r2SCAN+rVV10 with independent particles and HSE06's gap, where absorption reaches 1 per μm run on Na3Cu3SeS2 (Pmmn) finished: photon energy at which absorption reaches 1 per μm = 1.55 eV
PBE0 run on RbHfF₅ (#2) finished: calculated least direct gap = 9.66 eV, density = 5.81 g/cm³, energy above competing phases = -14 meV/atom